[HSE06 on r2SCAN geometries] amorphous InGaZnO₄, Ga atom (bonded to 4 O; 3.20 Å from the defect) at an O vacancy holding one H (charge -1; as H on metal; the missing O was bonded to 2 In and 1 Ga; nearest metals In at 1.9 Å, In at 2.5 Å, Ga at 3.1 Å, Ga at 3.7 Å and Ga at 3.8 Å) (remark: such values missed their lab check; a learned potential made the glass; it may ionize in a larger cell; metals trap two of the electrons, and in HSE06 such forms are almost never as stable as charge +1): ⁷¹Ga C_Q = -13.1 MHz